| Compound | Space group | Case | Theory | Result |
|---|---|---|---|---|
| hexagonal WMoSSe3 | #187 | neutral vacant Se site (Va_Se) (site 3 of 3), 36-atom simulation cell, with respect to the elemental phases | r²SCAN+D3(BJ) | defect formation energy 3.03 eV |
| Nb5Ga3 | - | (101) film, about 11 Å thick, with W for the outermost Nb | HISS | calculated bandgap energy 0.00 eV |
| L12 TiIr3 | Pm-3m | - | HSE | density of states within about 0.4 eV of the Fermi energy 0.537 states/eV per atom |
| hexagonal CaLa3Te4 | #194 | Te-site Se (Se_Te) (next to 3 Ca and 3 La), 12.5% Se doping | r²SCAN | density of states within about 0.4 eV of the Fermi energy 0.566 states/eV per atom |
| tetragonal FeCo3Pt4 | #139 | - | PBEsol+DMFT | maximum dynamically screened moment of a d shell in the paramagnetic state 2.887 Bohr magnetons; largest instantaneous d-shell magnetic moment 3.052 Bohr magnetons |
| cubic Ca6Sn2O | #225 | Sn-site Pb (Pb_Sn), on 1 of 8 sublattice sites | optPBE-vdW | substitution energy 0.33 eV |
| V4W3Cr | P4/mmm | (110) surface, 10.7 Å film | HISS | calculated bandgap energy 0.00 eV |
| Cd3Zn2S5 | - | (100) film, about 8 Å thick ({110} on the underlying cubic axes), with Se for the outermost S | sX-LDA | CBM depth below vacuum 4.10 eV |